Calculated properties

crystal  case  method  total magnetic moment per atom [μB/atom]
MnPtSe4  2D sheet  PBE+U  0.5